First-principles data

| compound | case | method | remark | Br share of the CB edge [%] | CBM exchange splitting ΔEex (minority − majority) [eV] |
|---|---|---|---|---|---|
| 2H-MoS2 (P63/mmc) with Br on 1.56% of the S sites (5.8×10²⁰ cm⁻³) | bulk layered crystal, periodic array of neutral dopants, at the undoped r2SCAN+rVV10 lattice, site symmetry m, no spin-orbit coupling | r²SCAN on r²SCAN+rVV10 geometries | not checked against measurements; another form is close in energy, and other methods may prefer it | 2.0 | -0.015 |